ordered Mg<sub>0.2</sub>Zn<sub>0.5</sub>Hg<sub>0.3</sub>S<sub>0.6</sub>Se<sub>0.4</sub> in C2, #5 | HSE06 | enthalpy of mixing ΔH<sub>mix</sub> from the I-4m2 end members MgZn<sub>4</sub>S<sub>3</sub>Se<sub>2</sub> and MgHg<sub>4</sub>S<sub>3</sub>Se<sub>2</sub>: 1.666 meV atom⁻¹